First-principles data

We ran ωB97M-V//r2SCAN+rVV10 on the reaction O-H* + Mo(MeCp)(CO)2(NO) → O-Mo(CO)2(NO)* + MeCpH (Mo(MeCp)(CO)2(NO) = dicarbonyl(methylcyclopentadienyl)(nitrosyl)molybdenum) at a full inhibitor layer of bis(dimethylamino)dimethylsilane (bound by SiMe2(NMe2)2 + H* → SiC4H12N* + C2H7N; 1.8 per nm²), less one molecule per cell, on amorphous Al₂O₃ with 7.2 OH/nm² (1.11 nm² cell) (remark: not checked against measurements; one patch of a glass that a learned potential made; the slab has a lower form) and found that its transition-state energy relative to the separated reactants is 0.55 eV, its transition-state energy relative to the adsorbed state is 1.80 eV, its transition-state energy difference between the inhibited and uninhibited surfaces (inhibited − uninhibited, each at its best site) is -0.07 eV, its reaction energy before product desorption, relative to the separated reactants is 0.14 eV and its ΔE, separated reactants → separated products is 0.79 eV.
We ran PBEsol on rescaled r2SCAN geometries on Ru (ruthenium) [P6₃/mmc] (remark: not checked against measurements) and found that its bulk ballistic G/A along [11̄00] (T = 300 K) is 1.42 ×10¹⁵ S/m².
We ran GGA-PBEsol on polar o-HfO₂ with 3.12% of the cations replaced by Ba and 1.56% of the O sites left vacant as compensation ((001) film at -3% biaxial strain, one quasi-random Hf31BaO63 cell) (remark: not checked against measurements) and found that its mean static dielectric constant at fixed strain is 20.6, its out-of-plane static relative permittivity of the film, strain-clamped is 22.5, its tr(ε_∞)/3 is 5.16, its static dielectric constant along the long a axis at fixed strain is 18.3, its strain-clamped static dielectric constant ε_bb is 21.0 and its clamped static relative permittivity along the polar axis c is 22.5.
We ran r2SCAN molecular dynamics on one impact of a neutral 14.3 eV Xe atom on adsorbate-free Pt(111) (incident at 45° from the normal, on a line that passes 0.88 Å from Pt at the top and 1.29 Å from Pt at the top, slab at 0 K) (remark: one trajectory, not a mean) and found that its E_kin of the remaining atoms at the final time step (314 fs) is 2.58 eV, its ΔE_pot(t_end = 314 fs) is 3.37 eV and its energy dissipated by the damping representing the surrounding solid by the end of the 314 fs run is 2.24 eV.